Calculated properties

[RPBE on rescaled r²SCAN geometries] Au (space group Fm-3m), free-standing 1.75 nm thick (110) film, 12 atomic layers, 300 K, current along [1-10] (remark: not checked against measurements): ballistic electrical conductance per unit transverse length = 20.0 G₀/nm, Sharvin conductance per unit area = 0.868 ×10¹⁵ S/m², ballistic G/A as a fraction of the bulk value = 0.995, conductivity relative to bulk at the same constant relaxation time = 0.931
[RPBE on rescaled r²SCAN geometries] Mo (space group Im-3m, cubic), unsupported (111) film with a thickness of 0.73 nm, made, 8 atomic layers, with 5.8 H atoms/nm² adsorbed in an ordered layer on the top face, 300 K, current along [1-21] (remark: not checked against measurements): ballistic electrical conductance per unit transverse length = 5.00 G₀/nm, Sharvin conductance per unit area = 0.529 ×10¹⁵ S/m², ballistic G/A as a fraction of the bulk value = 0.437, conductivity relative to bulk at the same constant relaxation time = 0.137, ballistic conductance normalized to the clean-film value in the same crystallographic direction = 0.695